When Hf3GeB5 in P-6m2, hexagonal is calculated with DFT-PBE, the shear modulus is 159 GPa and the Young's modulus is 378 GPa. When the Os-Pt-Pb compound Os4Pt5Pb in Cmmm, orthorhombic is calculated with DFT-PBE, the shear modulus is 74 GPa and the Young's modulus is 200 GPa. We ran DFT-r2SCAN on HfCd in Pm-3m and found that its shear modulus is 37 GPa and its Young's modulus is 100 GPa. We ran r2SCAN+rVV10 on the Ba-Au-Bi compound Ba2AuBi in I4/mmm, tetragonal and found that its shear modulus is 16 GPa and its Young's modulus is 40 GPa. We ran DFT-r2SCAN on CrMn in Pm-3m and found that its shear modulus is 63 GPa and its Young's modulus is 151 GPa. We ran DFT-r2SCAN on YIrBe in Pnma and found that its shear modulus is 35 GPa and its Young's modulus is 94 GPa. When Mn2Be3Si (manganese beryllium silicide) in P63/mmc, hexagonal is calculated with DFT-r2SCAN, the shear modulus is 145.9 GPa and the Young's modulus is 324 GPa. When the Pd-Ag-Ga compound PdAg2Ga6 in P-3m1, trigonal is calculated with DFT-r2SCAN, the shear modulus is 9 GPa and the Young's modulus is 26 GPa. We ran DFT-r2SCAN on NaReN2 (sodium rhenium nitride) in R-3m, rhombohedral and found that its shear modulus is 99.4 GPa and its Young's modulus is 248 GPa. When BaNi2P2 (barium nickel phosphide) in I4/mmm, tetragonal is calculated with DFT-r2SCAN, the shear modulus is 41 GPa and the Young's modulus is 104 GPa. We ran DFT-r2SCAN on Li2CaGeO4 in I-42m and found that its shear modulus is 51.2 GPa and its Young's modulus is 130 GPa. When CuSO4·H2O in P-1, triclinic is calculated with r2SCAN+rVV10, the shear modulus is 27 GPa and the Young's modulus is 70 GPa.